When TiB (Pnma) is calculated with r2SCAN, the shear elastic modulus is 202 GPa and the tensile modulus is 462 GPa. In the lab, it shows a Young's modulus of 467 GPa (whisker).
When orthorhombic Nb₄O₅ (Cmmm) is calculated with r2SCAN, the shear elastic modulus is 116 GPa and the tensile modulus is 297 GPa.
When cubic FeCo₇ (Im3̄m) is calculated with r2SCAN, the shear elastic modulus is 108 GPa and the tensile modulus is 275 GPa.
When tetragonal Nb₃Si₂ (P4/mbm) is calculated with r2SCAN, the shear elastic modulus is 121 GPa and the tensile modulus is 303 GPa.